* the reaction MoO2(acac)2* → MoO(acac)2* + O* on Mo(321) precovered with 5.4 Al per nm², 1.67 nm² cell, acac: acetylacetonate: rev-vdW-DF2 stretched Mo-O bond length in the TS geometry (bond breaking) 2.96 angstrom, magnitude of the imaginary vibrational wavenumber at the saddle point, slab kept rigid 163 cm-1, q_Bader(ads) at the TS -3.75 e, zero-point vibrational energy correction to the forward reaction barrier 0.00 eV